First-principles data

r2SCAN predicts that CoGa₈Sn₇F₄₀ [#5] (remark: the magnetic order is undecided) has a largest atomic moment of 2.52 μB, a magnetisation of 0.04 T and a lead of parallel spins over the best other order of 0.0 meV per magnetic atom.